At the LDA level, Y2H2SOSe2 (Pm) shows a formation energy of -1.72 eV per atom.